r2SCAN + spin-orbit coupling run on orthorhombic BiIn2S4 (space group Imma), mobile holes (h⁺) (remark: The undoped crystal's own electrons and holes change the coefficient by 10 μV/K or more up to 10²¹ per cm³ at 300 K, up to 10²¹ at 600 K and up to 10²¹ at 900 K, and the second set's often at heavier doping and lower temperature too. Those values, of which some even have their sign reversed, hang on the overlap, and on giving electrons and holes the same relaxation time. r2SCAN can close a real gap. HSE06 gives these bands no gap) finished: absolute Seebeck coefficient S(T = 600 K) at doping level N = 1e+18 cm⁻³ = -6 μV K⁻¹, absolute Seebeck coefficient S(T = 600 K) at doping level N = 1e+19 cm⁻³ = -6 μV K⁻¹, absolute Seebeck coefficient S(T = 600 K) at doping level N = 1e+20 cm⁻³ = -7 μV K⁻¹, absolute Seebeck coefficient S(T = 600 K) at doping level N = 1e+21 cm⁻³ = -11 μV K⁻¹
r2SCAN + spin-orbit coupling run on tetragonal Al2Te5 (space group I4/m), mobile holes (h⁺) (remark: The undoped crystal's own electrons and holes change the coefficient by 10 μV/K or more up to 10¹⁸ per cm³ at 900 K, and the second set's often at heavier doping and lower temperature too. Those values hang on the gap, and on giving electrons and holes the same relaxation time. r2SCAN usually makes a gap too narrow. HSE06 gives these bands a gap of 1.58 eV) finished: absolute Seebeck coefficient S(T = 600 K) at doping level N = 1e+18 cm⁻³ = 717 μV K⁻¹, absolute Seebeck coefficient S(T = 600 K) at doping level N = 1e+19 cm⁻³ = 519 μV K⁻¹, absolute Seebeck coefficient S(T = 600 K) at doping level N = 1e+20 cm⁻³ = 321 μV K⁻¹, absolute Seebeck coefficient S(T = 600 K) at doping level N = 1e+21 cm⁻³ = 128 μV K⁻¹
r2SCAN + spin-orbit coupling run on tetragonal Ba3Hf2O5S2 (space group I4/mmm), electrons as charge carriers finished: absolute Seebeck coefficient S(T = 600 K) at doping level N = 1e+18 cm⁻³ = -626 μV K⁻¹, absolute Seebeck coefficient S(T = 600 K) at doping level N = 1e+19 cm⁻³ = -428 μV K⁻¹, absolute Seebeck coefficient S(T = 600 K) at doping level N = 1e+20 cm⁻³ = -234 μV K⁻¹, absolute Seebeck coefficient S(T = 600 K) at doping level N = 1e+21 cm⁻³ = -82 μV K⁻¹
HSE06 + spin-orbit coupling run on rhombohedral ordered Mg0.2Cd0.8Se (space group R3m), mobile holes (h⁺) finished: absolute Seebeck coefficient S(T = 600 K) at doping level N = 1e+18 cm⁻³ = 570 μV K⁻¹, absolute Seebeck coefficient S(T = 600 K) at doping level N = 1e+19 cm⁻³ = 374 μV K⁻¹, absolute Seebeck coefficient S(T = 600 K) at doping level N = 1e+20 cm⁻³ = 197 μV K⁻¹, absolute Seebeck coefficient S(T = 600 K) at doping level N = 1e+21 cm⁻³ = 83 μV K⁻¹
r2SCAN + spin-orbit coupling run on hexagonal CsPb(CO3)F (space group P-6m2), mobile holes (h⁺) finished: absolute Seebeck coefficient S(T = 600 K) at doping level N = 1e+18 cm⁻³ = 639 μV K⁻¹, absolute Seebeck coefficient S(T = 600 K) at doping level N = 1e+19 cm⁻³ = 441 μV K⁻¹, absolute Seebeck coefficient S(T = 600 K) at doping level N = 1e+20 cm⁻³ = 249 μV K⁻¹, absolute Seebeck coefficient S(T = 600 K) at doping level N = 1e+21 cm⁻³ = 84 μV K⁻¹
HSE06 + spin-orbit coupling run on monoclinic In(NO3)3 (space group Cc), electrons as charge carriers (remark: The electrons are so heavy that they may hop rather than move in bands, which the calculation assumes) finished: absolute Seebeck coefficient S(T = 600 K) at doping level N = 1e+18 cm⁻³ = -797 μV K⁻¹, absolute Seebeck coefficient S(T = 600 K) at doping level N = 1e+19 cm⁻³ = -598 μV K⁻¹, absolute Seebeck coefficient S(T = 600 K) at doping level N = 1e+20 cm⁻³ = -400 μV K⁻¹, absolute Seebeck coefficient S(T = 600 K) at doping level N = 1e+21 cm⁻³ = -197 μV K⁻¹
HSE06 + spin-orbit coupling run on ReO3-type WO3, mobile holes (h⁺) finished: absolute Seebeck coefficient S(T = 600 K) at doping level N = 1e+18 cm⁻³ = 823 μV K⁻¹, absolute Seebeck coefficient S(T = 600 K) at doping level N = 1e+19 cm⁻³ = 624 μV K⁻¹, absolute Seebeck coefficient S(T = 600 K) at doping level N = 1e+20 cm⁻³ = 426 μV K⁻¹, absolute Seebeck coefficient S(T = 600 K) at doping level N = 1e+21 cm⁻³ = 228 μV K⁻¹
r2SCAN + spin-orbit coupling run on hexagonal Zr2N2Se (space group P63/mmc), electrons as charge carriers (remark: The undoped crystal's own electrons and holes change the coefficient by 10 μV/K or more up to 10¹⁹ per cm³ at 900 K, and the second set's often at heavier doping and lower temperature too. Those values hang on the gap, and on giving electrons and holes the same relaxation time. r2SCAN usually makes a gap too narrow. HSE06 gives these bands a gap of 1.13 eV) finished: absolute Seebeck coefficient S(T = 600 K) at doping level N = 1e+18 cm⁻³ = -534 μV K⁻¹, absolute Seebeck coefficient S(T = 600 K) at doping level N = 1e+19 cm⁻³ = -343 μV K⁻¹, absolute Seebeck coefficient S(T = 600 K) at doping level N = 1e+20 cm⁻³ = -159 μV K⁻¹, absolute Seebeck coefficient S(T = 600 K) at doping level N = 1e+21 cm⁻³ = -48 μV K⁻¹
HSE06 + spin-orbit coupling run on rhombohedral RbBe2(BO3)F2 (space group R-3c), mobile holes (h⁺) finished: absolute Seebeck coefficient S(T = 600 K) at doping level N = 1e+18 cm⁻³ = 778 μV K⁻¹, absolute Seebeck coefficient S(T = 600 K) at doping level N = 1e+19 cm⁻³ = 579 μV K⁻¹, absolute Seebeck coefficient S(T = 600 K) at doping level N = 1e+20 cm⁻³ = 381 μV K⁻¹, absolute Seebeck coefficient S(T = 600 K) at doping level N = 1e+21 cm⁻³ = 185 μV K⁻¹
HSE06 + spin-orbit coupling run on monoclinic InNbO4 (space group C2/m), mobile holes (h⁺) finished: absolute Seebeck coefficient S(T = 600 K) at doping level N = 1e+18 cm⁻³ = 773 μV K⁻¹, absolute Seebeck coefficient S(T = 600 K) at doping level N = 1e+19 cm⁻³ = 574 μV K⁻¹, absolute Seebeck coefficient S(T = 600 K) at doping level N = 1e+20 cm⁻³ = 377 μV K⁻¹, absolute Seebeck coefficient S(T = 600 K) at doping level N = 1e+21 cm⁻³ = 186 μV K⁻¹
r2SCAN + spin-orbit coupling run on monoclinic SrSnS2 (space group P21/c), mobile holes (h⁺) finished: absolute Seebeck coefficient S(T = 600 K) at doping level N = 1e+18 cm⁻³ = 509 μV K⁻¹, absolute Seebeck coefficient S(T = 600 K) at doping level N = 1e+19 cm⁻³ = 315 μV K⁻¹, absolute Seebeck coefficient S(T = 600 K) at doping level N = 1e+20 cm⁻³ = 147 μV K⁻¹, absolute Seebeck coefficient S(T = 600 K) at doping level N = 1e+21 cm⁻³ = 69 μV K⁻¹
r2SCAN + spin-orbit coupling run on monoclinic Cs4Sb2O5 (space group Cm), mobile holes (h⁺) finished: absolute Seebeck coefficient S(T = 600 K) at doping level N = 1e+18 cm⁻³ = 730 μV K⁻¹, absolute Seebeck coefficient S(T = 600 K) at doping level N = 1e+19 cm⁻³ = 531 μV K⁻¹, absolute Seebeck coefficient S(T = 600 K) at doping level N = 1e+20 cm⁻³ = 333 μV K⁻¹, absolute Seebeck coefficient S(T = 600 K) at doping level N = 1e+21 cm⁻³ = 134 μV K⁻¹
r2SCAN + spin-orbit coupling run on rhombohedral Bi2Se2S (space group R-3m), electrons as charge carriers (remark: The undoped crystal's own electrons and holes change the coefficient by 10 μV/K or more up to 10¹⁸ per cm³ at 300 K, up to 10¹⁹ at 600 K and up to 10¹⁹ at 900 K, and the second set's often at heavier doping and lower temperature too. Those values hang on the gap, and on giving electrons and holes the same relaxation time. r2SCAN usually makes a gap too narrow. HSE06 gives these bands a gap of 0.13 eV) finished: absolute Seebeck coefficient S(T = 600 K) at doping level N = 1e+18 cm⁻³ = -73 μV K⁻¹, absolute Seebeck coefficient S(T = 600 K) at doping level N = 1e+19 cm⁻³ = -152 μV K⁻¹, absolute Seebeck coefficient S(T = 600 K) at doping level N = 1e+20 cm⁻³ = -86 μV K⁻¹
r2SCAN + spin-orbit coupling run on triclinic Ba(AsF6)2 (space group P1), electrons as charge carriers finished: absolute Seebeck coefficient S(T = 600 K) at doping level N = 1e+18 cm⁻³ = -578 μV K⁻¹, absolute Seebeck coefficient S(T = 600 K) at doping level N = 1e+19 cm⁻³ = -381 μV K⁻¹, absolute Seebeck coefficient S(T = 600 K) at doping level N = 1e+20 cm⁻³ = -192 μV K⁻¹, absolute Seebeck coefficient S(T = 600 K) at doping level N = 1e+21 cm⁻³ = -50 μV K⁻¹
HSE06 + spin-orbit coupling run on orthorhombic Sr2ScGaO5, mobile holes (h⁺) finished: absolute Seebeck coefficient S(T = 600 K) at doping level N = 1e+18 cm⁻³ = 699 μV K⁻¹, absolute Seebeck coefficient S(T = 600 K) at doping level N = 1e+19 cm⁻³ = 501 μV K⁻¹, absolute Seebeck coefficient S(T = 600 K) at doping level N = 1e+20 cm⁻³ = 304 μV K⁻¹, absolute Seebeck coefficient S(T = 600 K) at doping level N = 1e+21 cm⁻³ = 119 μV K⁻¹
HSE06 + spin-orbit coupling run on orthorhombic ZnSb, mobile holes (h⁺) finished: absolute Seebeck coefficient S(T = 600 K) at doping level N = 1e+18 cm⁻³ = 434 μV K⁻¹, absolute Seebeck coefficient S(T = 600 K) at doping level N = 1e+19 cm⁻³ = 265 μV K⁻¹, absolute Seebeck coefficient S(T = 600 K) at doping level N = 1e+20 cm⁻³ = 105 μV K⁻¹